cubic KBa₃Sr₄Ir₄Ta₄O₂₄ (space group P4̄3m, No. 215), species: Ir, start: crystal by r²SCAN → mass that it can give off as Ir 28.7 %